Crystal & Case & Method & Remark & Result \\
\hline
V segregated at the Σ5 (210)[001] symmetric tilt grain boundary in fcc Cu & 0.86 nm² per solute atom & RPBE & only its sign in r2SCAN was checked against measurements & free-surface minus interface segregation energy per solute atom (Rice-Wang, negative = embrittling), with the most stable site on either fracture surface -0.04 eV \\
P substituting for Si at the coincidence interface of C54 TiSi2(001) with Ti-terminated TiN(111) & one solute atom per 1.38 nm², matched at 7:19 surface cells, rotated by 4.2°, TiN strained by -3.1% and -3.6%, with a the shortest axis and c the longest & r2SCAN meta-GGA & not checked against measurements; an idealized interface, with no sites tried inside the TiN; may not be fully relaxed; the host has moments that may be an artifact; the interface was relaxed in a higher electronic state & lowest segregation energy, referenced to a substitutional site in bulk TiSi$_2$ (negative values favour segregation) -0.62 eV \\